Calculated properties

* clean β-Ga2O3 (010) surface, ordered monolayer of the carboxylic acid C9H18O2 (R-COOH → RCOO* + H*, R = octyl, H* on a surface anion), 1.46 molecules per nm², 1 per cell: optB88-vdW on rev-vdW-DF2 geometries (remark: not checked against measurements; the uncoated surface has a lower, rebuilt form) reaction energy per molecule (from the uncoated surface and the gas, negative if favourable) -4.23 eV
* gaseous SiF4(PMe3), name: tetrafluoro(trimethylphosphine)silicon: G0W0@ωB97X-D3(BJ)//ωB97X-D3(BJ) binding energy of occupied level 1 (counted from the highest, with levels of like energy grouped) 10.3 eV, binding energy of occupied level 2 (counted from the highest, with levels of like energy grouped) 13.0 eV, binding energy of occupied level 3 (counted from the highest, with levels of like energy grouped) 13.8 eV, binding energy of occupied level 4 (counted from the highest, with levels of like energy grouped) 14.8 eV, binding energy of occupied level 5 (counted from the highest, with levels of like energy grouped) 14.8 eV, binding energy of occupied level 6 (counted from the highest, with levels of like energy grouped) 15.1 eV